Computed values

Calculations on TiAl₃ZnN₅ (P6₃mc) (gap: HSE06) with the Bethe-Salpeter equation (on r2SCAN's bands, from HSE06's gap) yield a first optically allowed excitonic transition energy (using the HSE06 bandgap) of 2.37 eV.
Calculations on CuAgCs₂O₂ (C2/m) (gap: HSE06) with the Bethe-Salpeter equation (on r2SCAN's bands, from HSE06's gap) yield a first optically allowed excitonic transition energy (using the HSE06 bandgap) of 1.88 eV.
Calculations on ordered Au₃Se₀.₅S₁.₅ (P1) (gap: HSE06) with the Bethe-Salpeter equation (on r2SCAN's bands, from HSE06's gap) yield a first optically allowed excitonic transition energy (using the HSE06 bandgap) of 2.52 eV.
With the Bethe-Salpeter equation (on r2SCAN's bands, from HSE06's gap), we obtain for lithium metasilicate (C222₁) (gap: HSE06) a first optically allowed excitonic transition energy (using the HSE06 bandgap) of 6.44 eV.
With the Bethe-Salpeter equation (on r2SCAN's bands, from HSE06's gap), we obtain for CdCs₂IBr₃ (P2₁/m) (gap: HSE06) a first optically allowed excitonic transition energy (using the HSE06 bandgap) of 3.47 eV.